## SrCa3Se4 (Imma)
HSE results
computed band gap: 3.1 eV

## Ba2CdH6 (I4/mmm)
HSE results
computed maximum gap around the Fermi energy: 2.098 eV
computed energy gap between occupied and unoccupied states: 2.098 eV

## LaScSn6 (P4/mmm), neutral lanthanum vacancy, supercell size: 32 atoms
HSE results
mean density of states in a window of roughly ±0.4 eV centred on EF: 0.434 states/eV per atom

## Ti2As(001) surface (I4/mmm), thickness t = 21.1 Å
PET-OMat-S (machine-learned potential) results
surface energy per unit area: 1.3 J m-2

## PdCu4Sb (F-43m), neutral copper vacancy, 24 atoms per supercell, pure elements as reference
rev-vdW-DF2 results
remark: doubtful: it includes the strain energy of another functional's geometry
energy of formation: 0.3 eV

## InGaSeTe, magnesium-for-indium substitution in a sheet, substituted fraction x = 1/9
GGA-PBEsol results
remark: doubtful
electron work function: 5.0 eV

## Ag4GeSb3Te8 (R-3m), neutral antisite germanium on the tellurium sublattice (next to 3 Ag and 3 Sb), supercell size: 32 atoms
HSE results
mean density of states in a window of roughly ±0.4 eV centred on EF: 0.288 states/eV per atom

## HfFePdAl (I-4m2), nickel-for-aluminum substitution, substituted fraction x = 1/8
PET-OMat-S (machine-learned potential) results
energy of substitution: 1.2 eV